formula & system & functional & remark & result \\
\hline
model SiOCH: methylated a-SiO$_{2}$, 2.8 Si-CH$_{3}$ nm⁻², 1.4 OH nm⁻² & reaction OH* + Hacac → acac* + H2O (Hacac = acetylacetone (enol)), 1.45 nm² of surface per supercell & r2SCAN+rVV10 & one patch of a glass that a learned potential made; the slab may have a lower form & d$_{TS}$(H–O) of the bond formed in the reaction 1.00 angstrom; d$_{TS}$(Si–O) of the bond formed in the reaction 1.67 angstrom; d$_{TS}$(O–H) of the bond cleaved in the reaction 1.61 angstrom; d$_{TS}$(Si–O) of the bond cleaved in the reaction 2.32 angstrom; minimum possible magnitude of the transition state's imaginary frequency 111 cm^-1; ΔE$_{ZPE}$ of the transition state with respect to the isolated reactants 0.06 eV \\
amorphous HfO2 with 6.7 OH per nm², carrying the product of O-H* + RuCp2 → O-Ru(C5H5)* + CpH & reaction Ru(C5H5)* + H2 → RuH(C5H5)* + H* (with that H on an atom that held the fragment), 1.19 nm² of surface per supercell & r2SCAN+rVV10 & one patch of a glass that a learned potential made & d$_{TS}$(H–O) of the bond formed in the reaction 1.19 angstrom; d$_{TS}$(Ru–H) of the bond formed in the reaction 1.73 angstrom; H-H distance at the transition state, for a bond that the reaction breaks 1.12 angstrom; minimum possible magnitude of the transition state's imaginary frequency 823 cm^-1; ΔE$_{ZPE}$ of the transition state with respect to the isolated reactants 0.09 eV \\
disordered RuO2 layer on Ru(0001), with 3.8 OH per nm² (a model of ruthenium's native oxide) & reaction O-H* + RuO4 → O* and (RuO4·H)*, 1.57 nm² cell & r2SCAN+rVV10 & one patch of a glass that a learned potential made; other bonds change too & d$_{TS}$(H–O) of the bond formed in the reaction 1.22 angstrom; d$_{TS}$(O–H) of the bond cleaved in the reaction 1.22 angstrom; minimum possible magnitude of the transition state's imaginary frequency 1142 cm^-1 \\
amorphous Al$_{2}$O$_{3}$ film surface with an areal OH density of 7.2/nm² & reaction OH* + aniline → NHPh* + H2O, 1.11 nm² of surface per supercell & r2SCAN+rVV10 & one patch of a glass that a learned potential made; the slab has a lower form & d$_{TS}$(H–O) of the bond formed in the reaction 1.21 angstrom; d$_{TS}$(Al–N) of the bond formed in the reaction 1.96 angstrom; d$_{TS}$(N–H) of the bond cleaved in the reaction 1.31 angstrom; d$_{TS}$(Al–O) of the bond cleaved in the reaction 2.01 angstrom; minimum possible magnitude of the transition state's imaginary frequency 953 cm^-1; ΔE$_{ZPE}$ of the transition state with respect to the isolated reactants -0.05 eV \\
amorphous Ta$_{2}$O$_{5}$ film surface with an areal OH density of 4.7/nm² & reaction OH* + EtOH → OEt* + H2O (EtOH = ethanol), 1.27 nm² of surface per supercell & r2SCAN+rVV10 & one patch of a glass that a learned potential made; the slab has a lower form & d$_{TS}$(H–O) of the bond formed in the reaction 1.24 angstrom; d$_{TS}$(Ta–O) of the bond formed in the reaction 2.06 angstrom; d$_{TS}$(O–H) of the bond cleaved in the reaction 1.18 angstrom; d$_{TS}$(Ta–O) of the bond cleaved in the reaction 2.13 angstrom; minimum possible magnitude of the transition state's imaginary frequency 1008 cm^-1; ΔE$_{ZPE}$ of the transition state with respect to the isolated reactants -0.04 eV \\
OH- and NH-terminated β-Si$_{3}$N$_{4}$(0001) (6.0 OH/nm², 6.0 NH/nm²) & reaction O-H* + Hf(OtBu)4 → O-Hf(OtBu)3* + tBuOH (Hf(OtBu)4 = tetrakis(tert-butoxo)hafnium), 1.50 nm² of surface per supercell & r2SCAN+rVV10 & the slab has a lower form & d$_{TS}$(H–O) of the bond formed in the reaction 1.24 angstrom; d$_{TS}$(Hf–O) of the bond formed in the reaction 2.40 angstrom; d$_{TS}$(O–H) of the bond cleaved in the reaction 1.18 angstrom; d$_{TS}$(Hf–O) of the bond cleaved in the reaction 2.09 angstrom; minimum possible magnitude of the transition state's imaginary frequency 780 cm^-1; ΔE$_{ZPE}$ of the transition state with respect to the isolated reactants 0.03 eV \\